Q: What does GW (G₀W₀@LDA) give for InAl2AsP2 [Cm, #8]?
A: The computed band gap is 2.13 eV.

Q: What does PBE0 give for AlB2N2P [P3m1, #156]?
A: The computed band gap is 1.55 eV.

Task: estimate the DFT (LDA) result for CoNiSn2 [Pnnm, #58].
Answer: computed band gap 0.00 eV

Task: estimate the DFT-r2SCAN result for MoSn3S8 [R-3m, #166] (+2.4% biaxial strain in the (0001) plane).
Answer: computed band gap 0.00 eV

Task: estimate the HSEsol result for LiMn2Te4 [Fd-3m, #227] (spins ferromagnetic).
Answer: computed band gap 0.00 eV

Q: What does DFT-PBE give for Sn2GeTe3 [P-3m1] (+2% biaxial strain in the (0001) plane)?
A: The computed band gap is 0.00 eV.

Task: estimate the DFT-HSE06 result for GeSiCSn [Pmn21] (+2% uniaxial strain along [001], other dimensions held).
Answer: computed band gap 0.63 eV

Task: estimate the HSE03 result for Ag2PbO2 [C2/c].
Answer: computed band gap 2.04 eV

Experimentally, In0.25Ga0.75As (alloy, F-43m) has a band gap of 1.18 eV (film, strained on GaAs, optical measurement).
Task: estimate the B3PW91 result for InGa3As4 [Amm2, #38] (+1.5% biaxial strain in the (001) plane).
Answer: computed band gap 0.86 eV

Q: What does DFT-PBEsol give for Ti2MoN3 [P-3m1, #164] (at 20 GPa)?
A: The computed band gap is 0.00 eV.

Q: What does DFT-PBE give for Sr2CoVO6 [P4/mmm, #123] (at 4 GPa)?
A: The computed band gap is 0.00 eV.

Q: What does DFT-r2SCAN give for FeTaO4 [Cmmm] (remark: not the ground state)?
A: The computed band gap is 0.81 eV.